pair of bare Ru(0001) and, as its reference, amorphous SiO2 with 4.1 OH/nm², initial uptake of tris(dimethylamino)silane with no inhibitor, precursor at 10 Pa by transition-state theory on rev-vdW-DF2//r²SCAN+rVV10 (no better than guessing on published processes) (remark: this method missed its lab check on sticking probabilities; first steps on ideal surfaces, not a film's selectivity; one patch of a glass that a learned potential made; the slab has a lower form; this approach missed its lab check on selectivity; uptake on Ru(0001) may be too high) -> log10 of the uptake rate on Ru(0001) over that on SiO2 (150 °C) 2.9, log10 of the uptake rate on Ru(0001) over that on SiO2 (250 °C) 3.8, log10 of the uptake rate on Ru(0001) over that on SiO2 (350 °C) 4.4